Sc<sub>3</sub>CrO<sub>6</sub> (R-3)
functional: r2SCAN+rVV10
formation energy per atom: -3.56 eV per atom

cotunnite-type SnCl<sub>2</sub>
functional: rev-vdW-DF2
formation energy per atom: -1.20 eV per atom
experiment: formation enthalpy -325 kJ/mol (298 K)

stannite Cu2ZnGeSe4 (I-42m)
functional: vdW-DF2
formation energy per atom: -0.39 eV per atom

CsLiSO<sub>4</sub> (Pnma)
functional: SCAN
formation energy per atom: -2.10 eV per atom